formula  symmetry  system  method  result
ScPd4As2  P42/mnm, tetragonal  (001) surface, 4.0 Å film  HSE06  density of states within about 0.2 eV of the Fermi level 0.629 states/eV per atom
Ti3B3N  Cmcm, orthorhombic  (001) surface, 4.5 Å film  PET-MAD-S 1.6 (machine-learned potential)  surface energy 3.5 J/m2